[LAK on r2SCAN geometries] a-InGaZnO4 obtained at a quenching rate of 3 K ps⁻¹, H atom (neighbours Ga at 1.60 Å (which has 4 O); nearest O at 2.48 and 2.48 Å) at an O vacancy holding two H (charge 0; as two H on metals; the missing O was bonded to 3 Ga; nearest metals Ga at 1.6 Å, Ga at 2.1 Å, Ga at 2.8 Å, Ga at 2.9 Å and Zn at 3.3 Å) (remark: such values missed their lab check, which had only other elements; a learned potential made the glass; includes a lasting rearrangement of the glass): ²H C_Q = 0.063 MHz, electric field gradient asymmetry parameter = 0.30